Simulation summary

Al3GaP2As2 (I4/mmm) / HSE06 (remark: doubtful: it includes the strain energy of another functional's geometry) / energy of mixing from Al2PAs and Ga2PAs in the P4/mmm structure 8.390 meV/atom